DFT results

PBEsol on HSE06 bands + spin-orbit coupling predicts that MgCdSTe in No. 160 (biaxial ε∥ = -1%, (0001) plane) has an electron mobility (directional average, 300 K) of 362.6 cm² V⁻¹ s⁻¹, a mean electron mobility in the plane of strain at 300 K of 343.5 cm² V⁻¹ s⁻¹, an out-of-plane electron mobility at 300 K under in-plane strain of 400.8 cm² V⁻¹ s⁻¹, an orientation-averaged mobility of holes at 300 K of 91.51 cm² V⁻¹ s⁻¹, an average hole mobility in the strained plane at 300 K of 134.0 cm² V⁻¹ s⁻¹ and a hole drift mobility perpendicular to the plane of strain (T = 300 K) of 6.456 cm² V⁻¹ s⁻¹.
PBEsol on HSE06 bands + spin-orbit coupling gives Al2AsSb in P3m1 (+0.5% biaxial strain in the (0001) plane) an electron mobility (directional average, 300 K) of 3026 cm² V⁻¹ s⁻¹, a mean electron mobility in the plane of strain at 300 K of 3230 cm² V⁻¹ s⁻¹, an out-of-plane electron mobility at 300 K under in-plane strain of 2617 cm² V⁻¹ s⁻¹, an orientation-averaged mobility of holes at 300 K of 638.8 cm² V⁻¹ s⁻¹, an average hole mobility in the strained plane at 300 K of 871.1 cm² V⁻¹ s⁻¹ and a hole drift mobility perpendicular to the plane of strain (T = 300 K) of 174.3 cm² V⁻¹ s⁻¹.
PBEsol on HSE06 bands + spin-orbit coupling predicts that AlBPSb in No. 156 (biaxial ε∥ = +1%, (0001) plane) has an electron mobility (directional average, 300 K) of 596.4 cm² V⁻¹ s⁻¹, a mean electron mobility in the plane of strain at 300 K of 558.9 cm² V⁻¹ s⁻¹, an out-of-plane electron mobility at 300 K under in-plane strain of 671.5 cm² V⁻¹ s⁻¹, an orientation-averaged mobility of holes at 300 K of 1180 cm² V⁻¹ s⁻¹, an average hole mobility in the strained plane at 300 K of 1546 cm² V⁻¹ s⁻¹ and a hole drift mobility perpendicular to the plane of strain (T = 300 K) of 447.8 cm² V⁻¹ s⁻¹.
PBEsol on HSE06 bands + spin-orbit coupling gives silver aluminum selenide in No. 115 an electron mobility (directional average, 300 K) of 618.2 cm² V⁻¹ s⁻¹, a μn (⊥ c, T = 300 K) of 618.9 cm² V⁻¹ s⁻¹, an electron mobility along the c axis at 300 K of 616.8 cm² V⁻¹ s⁻¹, an orientation-averaged mobility of holes at 300 K of 41.33 cm² V⁻¹ s⁻¹, a μh (⊥ c, 300 K) of 39.47 cm² V⁻¹ s⁻¹ and a hole mobility along the c axis at 300 K of 45.06 cm² V⁻¹ s⁻¹.
PBEsol on HSE06 bands + spin-orbit coupling gives Sc2SSe2 in No. 71 an electron mobility (directional average, 300 K) of 89.81 cm² V⁻¹ s⁻¹, a mean electron mobility in the plane of strain at 300 K of 88.46 cm² V⁻¹ s⁻¹, an out-of-plane electron mobility at 300 K under in-plane strain of 92.51 cm² V⁻¹ s⁻¹, an orientation-averaged mobility of holes at 300 K of 145.5 cm² V⁻¹ s⁻¹, an average hole mobility in the strained plane at 300 K of 174.6 cm² V⁻¹ s⁻¹ and a hole drift mobility perpendicular to the plane of strain (T = 300 K) of 87.16 cm² V⁻¹ s⁻¹.
PBEsol on HSE06 bands + spin-orbit coupling gives calcium magnesium nitride in No. 164 (-1.5% [0001] uniaxial strain) an electron mobility (directional average, 300 K) of 372.4 cm² V⁻¹ s⁻¹, an electron mobility μe in the loading direction at T = 300 K of 431.1 cm² V⁻¹ s⁻¹, an electron mobility μe at 300 K averaged over directions normal to the stress axis of 343.1 cm² V⁻¹ s⁻¹, an orientation-averaged mobility of holes at 300 K of 42.72 cm² V⁻¹ s⁻¹, a μp (∥ stress, 300 K) of 89.23 cm² V⁻¹ s⁻¹ and a mean transverse hole mobility μh (⊥ loading axis, T = 300 K) of 19.47 cm² V⁻¹ s⁻¹.
PBEsol on HSE06 bands + spin-orbit coupling predicts that Al4NP3 in No. 38 has an electron mobility (directional average, 300 K) of 625.7 cm² V⁻¹ s⁻¹ and an orientation-averaged mobility of holes at 300 K of 93.41 cm² V⁻¹ s⁻¹.
PBEsol on HSE06 bands + spin-orbit coupling gives ordered MgSe0.5Te0.5 in No. 166 (biaxial ε∥ = -0.8%, (0001) plane) an electron mobility (directional average, 300 K) of 186.7 cm² V⁻¹ s⁻¹, a mean electron mobility in the plane of strain at 300 K of 188.1 cm² V⁻¹ s⁻¹, an out-of-plane electron mobility at 300 K under in-plane strain of 183.8 cm² V⁻¹ s⁻¹, an orientation-averaged mobility of holes at 300 K of 65.14 cm² V⁻¹ s⁻¹, an average hole mobility in the strained plane at 300 K of 93.92 cm² V⁻¹ s⁻¹ and a hole drift mobility perpendicular to the plane of strain (T = 300 K) of 7.601 cm² V⁻¹ s⁻¹.